trigonal Zn₂Cd₂S₃Se (P3m1, trigonal), (0001) plane strained biaxially by +0.5%
functional: PBEsol
cell volume per atom: 22.8 A^3/atom

BaSrZr2O6 (Cmmm)
functional: PBEsol
cell volume per atom: 14.2 A^3/atom

rhombohedral ordered Sc₀.₈Ga₀.₂N (R-3m, rhombohedral)
functional: MACE-MPA-0 (machine-learned potential)
remark: without LO-TO splitting
highest optical phonon frequency at Γ: 631 cm^-1

hexagonal Cs-K compound CsK₂ (P6₃/mmc, hexagonal)
functional: MACE-MPA-0 (machine-learned potential)
ΔH_f: -0.01 eV atom⁻¹

trigonal AgSbOSe (P3m1, trigonal)
functional: r²SCAN
remark: doubtful: it includes the strain energy of another functional's geometry
ΔH_f: -0.18 eV atom⁻¹

HfZrTa2S8 (P422)
functional: PBE
remark: doubtful: it includes the strain energy of another functional's geometry
ΔH_f: -1.01 eV atom⁻¹

Na2CdF2Cl2 (P4/mmm)
functional: r2SCAN+D3(BJ)
mass density: 2.704 g/cm³
mean NN distance: 2.472 Å
lattice parameter a: 4.306 Å
c-axis lattice parameter: 8.853 Å
mean bond length between the Na site and its 8 nearest neighbours: 2.989 Å

hcp cobalt, under an applied pressure of 20 GPa
functional: AM05
magnetization M: 1.50 Bohr magnetons per atom
experiment: Co (P63/mmc) at ambient pressure: saturation moment per atom 1.72 μB (bulk)